Computed values

Crystal & Space group & System & Method & Remark & Result \\
\hline
Si(100)-(2×1) with the dangling bond of each dimer atom saturated by H & - & band of the C-C stretch of CH bonded to two C and Ru (mixed with the bend of CH bonded to two C and Ru; the 2nd highest in wavenumber of 3 such; one mode per cell) at the reacting site after the step Si-H* + Ru(EtCp)(dmpd) → Si-Ru(EtCp)* + Hdmpd (dmpd = 2,4-dimethylpentadienyl), A_cell = 1.2 nm² & PBEsol & not checked against measurements; the product may have lower forms & infrared band strength per cell for out-of-plane polarisation 1.0 km/mol \\
elementary step AlH(CH3)2* → Al(CH3)2* + H* on the Al/Cu-terminated η2-CuAl(001) surface, with cell axes ordered b < c < a & - & - & harmonic transition-state theory on optB88-vdW//rev-vdW-DF2 & the same calculation in rev-vdW-DF2 missed its lab check on barriers & log10 of the forward rate coefficient in s⁻¹ at 200 °C 5.9; log10 of the forward rate coefficient in s⁻¹ at 300 °C 7.2; log10 of the forward rate coefficient in s⁻¹ at 400 °C 8.2; log10 of the reverse rate constant in s⁻¹ at 300 °C, per site at unit coverages 8.5; log10 of the reactive uptake coefficient per gas-surface collision at T = 300 °C 0.0 \\
Ni at the Σ5 (310)[001] symmetric tilt grain boundary of Al (fcc) & - & solute in interstitial positions, 3.96 per nm² of boundary area & LAK + Landauer transport & the same calculation in r2SCAN missed its lab check on pure metals' clean boundaries; may not be converged & impurity-induced excess boundary resistance (resistance × area) 0.097 fΩ m²; resistance-area product 0.448 fΩ m²; ⟨R⟩, average electron reflection probability 38.7 %; G/A (Landauer) 0.8646 ×10¹⁵ S/m² \\
a Ge vacancy near the interface of pseudomorphic Ge on Si(001) & - & 2.2 Å into the Ge from interface 1, at a site bonded to 4 Ge & HSE06 & one site in one model & total spin magnetic moment (q = 0) 0.00 μ_B; closest Ge–Ge distance across the vacancy at charge 0 2.82 Å \\
amorphous ternary oxide containing gallium and zinc in a mole ratio of 1 to 1 & - & O atom (bonded to 1 Ga and 3 Zn at 1.84 to 2.26 Å), undefected host, quenched structure no. 8 & LAK on r2SCAN geometries & such values missed their lab check; a learned potential made the glass & oxygen-17 quadrupolar coupling C_Q 2.96 MHz \\
TiN(111) slab capped by a complete layer of NH in place of the next N plane & - & F atom (in F2HN, which has no bond to the surface; bonded to N; one of 2 alike) of reacted NF3 (split into F2HN (with H from the slab, with no bond to the surface) and F (on Ti)), surface coverage 1.08 nm⁻² & r2SCAN ΔSCF on r2SCAN+rVV10 geometries & not checked against measurements; an idealized termination; other products may be lower & F 1s BE shift, initial-state part (adsorbate-free surface WF added, reference: F bonded to N in gas-phase NF3) -2.52 eV \\
m-zirconium(IV) oxide & - & W substitutional on Zr (W_Zr), charge +1, spin 1/2, about C1 symmetry, nucleus: Zr with 7 O at 2.04 to 2.27 Å, 3.33 Å from the atom with the most spin & PBEsol on HSE06 geometries & hardly checked against measurements for such a metal; the isotropic part is numerically unsure by about 3 MHz; the isotropic part lacks core polarization & isotropic component of the ⁹¹Zr hyperfine tensor -5.86 MHz \\
corundum (aluminum(III) oxide) & - & Y substitutional on Al next to interstitial O (Y_Al–O_i), charge +2, spin 1, about C1 symmetry, nucleus: O with 3 Al at 1.80 to 1.89 Å and 1 Y at 2.21 Å, 2.16 Å from the atom with the most spin & HSE06 & - & ¹⁷O principal hyperfine coupling constant (smallest in magnitude) -6.15 MHz; oxygen-17 hyperfine interaction tensor eigenvalue with the middle absolute value -6.58 MHz; ¹⁷O principal hyperfine coupling constant (largest in magnitude) -63.0 MHz; core-polarization contribution to the ¹⁷O isotropic hyperfine coupling constant 15.7 MHz \\
HfSiO4 & I41/amd & interstitial Pt & r2SCAN & - & Bader charge of the Pt atom in charge state +4 1.48 e; Bader charge of the Pt atom in charge state +3 1.12 e; Bader charge of the Pt atom in charge state +2 0.71 e; Bader charge of the Pt atom in charge state +1 0.23 e; Bader charge of the Pt atom in charge state 0 -0.32 e; Bader charge of the Pt atom in charge state -2 -1.07 e \\
amorphous ternary oxide containing indium and gallium in a mole ratio of 1 to 2 & - & Ga atom (bonded to 5 O; 2.11 Å from the defect) at an O vacancy (charge +2; the missing O was bonded to 2 In and 1 Ga; nearest metals Ga at 2.1 Å, In at 2.2 Å, In at 2.4 Å, Ga at 2.9 Å and Ga at 3.4 Å) & HSE06 on r2SCAN geometries & such values missed their lab check; a learned potential made the glass; the sign means little, as η is near 1 & C_Q (e²qQ/h) of ⁷¹Ga 7.1 MHz \\
ZrO2:(Y,Cl) in the polar Pca2₁ phase, 3.12% cation-site Y and 1.56% anion-site Cl & - & stress-free, one Zr31YO63Cl SQS, most favourable unconstrained ferroelectric reversal path identified in a cell of 32 f.u. & HSE06 on r2SCAN+rVV10 geometries & not checked against measurements & polarisation switching barrier 40.0 meV per formula unit \\
RuF5 + Al(CH3)3 reaction RuF5(g) + 4/3 Al(CH3)3(g) → RuAl(s) + 1/3 AlF3(g) + 4 CH3F(g) & - & - & rev-vdW-DF2 & this method missed its lab check, putting depositions too far uphill & ΔE_el for the reaction -5.13 eV; Gibbs free energy change at 200 °C for gaseous reactants and products each at 1 bar -5.77 eV; Gibbs free energy change at 300 °C for gaseous reactants and products each at 1 bar -5.93 eV; Gibbs free energy change at 400 °C for gaseous reactants and products each at 1 bar -6.08 eV \\